formula & space group & theory & cell volume per atom [Å³ per atom] \\
\hline
Sr2Pt2GaGe & P4mm, #99 & DFT-PBEsol & 23 \\